DFT results

With r²SCAN+rVV10 with HSE06 band edges, we obtain for monoclinic Ag₂SiS₃(001) on a monoclinic TaON(11-1) substrate a valence offset (film less substrate) of 1.19 eV and a conduction offset (film less substrate) of 0.622 eV. With r²SCAN+rVV10 with HSE06 band edges, we obtain for cubic K₂PdCl₆(110) on a cubic BaSnO₃(110) substrate a valence offset (film less substrate) of -0.403 eV and a conduction offset (film less substrate) of -0.850 eV. With r²SCAN+rVV10 with HSE06 band edges, we obtain for R-3m KHoS2(0001) on Cmcm Ta3N5(001) (remark: 4f levels left out) a valence offset (film less substrate) of 0.390 eV and a conduction offset (film less substrate) of 1.34 eV. With r²SCAN+rVV10, we obtain for body-centered cubic Ta(110)/half-Heusler LiAlSi(110) (remark: this method failed a lab check: work of separation) a work of separation of 3.12 J/m². Calculations on MoGe in P2₁3 with DFT (r2SCAN) yield a volume of 15.3 Å³/atom. With r²SCAN+rVV10, we obtain for Fd-3m La2Zr2O7(110) on I-42d CuGaS2(110) a work of separation of 0.780 J/m², a shortest distance across of 1.86 Å and an interface dipole of -1.53 eV. Calculations on AlTi₄N₃ in P6₃/mmc with the RPA on formation and cohesion (on r²SCAN's orbitals) yield a cohesive energy by the RPA of 5.99 eV per atom. Calculations on SrO(110) covered by AgMg(110) with r²SCAN+rVV10 with HSE06 band edges yield an electron barrier of 1.30 eV. With r²SCAN+rVV10, we obtain for body-centered cubic W(111)/β-BaO₂H₂(10-1) (remark: this method failed a lab check: work of separation) a work of separation of 1.95 J/m². With r²SCAN+rVV10, we obtain for Fm-3m PrH2(111) on R-3m Bi2Te3(0001) a shortest distance across of 3.16 Å and an interface dipole of -1.12 eV. Calculations on a body-centered cubic Ta(110) contact on cubic ZrO₂(111) with r²SCAN+rVV10 with HSE06 band edges (remark: this method failed a lab check: a barrier's change between two metals on one substrate) yield an electron barrier of 1.17 eV and a hole barrier of 3.82 eV. With r²SCAN+rVV10, we obtain for cubic TiN(100)/tetragonal AgAlSe₂(101) (remark: this method failed a lab check: work of separation) a work of separation of 0.963 J/m². With HSE06 + SOC, we obtain for an In₀.₃₁₂₅Al₀.₁₈₇₅Ga₀.₅As₀.₆₂₅P₀.₃₇₅/Ga₀.₃₇₅In₀.₆₂₅As heterostructure, strained to InP (001) an electron barrier from the first layer into the second of -0.527 eV, a hole barrier from the first layer into the second of -0.156 eV, a computed first layer's gap of 1.22 eV and a computed second layer's gap of 0.536 eV. With r²SCAN+rVV10 with HSE06 band edges, we obtain for a face-centered cubic Al(100) contact on α-B₆O(10-11) (remark: this method failed a lab check: a barrier's change between two metals on one substrate) an electron barrier of 0.865 eV and a hole barrier of 1.94 eV. Calculations on cubic CoCr₂O₄(111) on a tetragonal PtS(110) substrate with r²SCAN+rVV10 with HSE06 band edges yield a valence offset (film less substrate) of -0.879 eV and a conduction offset (film less substrate) of 1.41 eV. Calculations on orthorhombic Ni₂Si(001)/orthorhombic PbBr₂(100) with r²SCAN+rVV10 (remark: this method failed a lab check: work of separation) yield a work of separation of 0.936 J/m².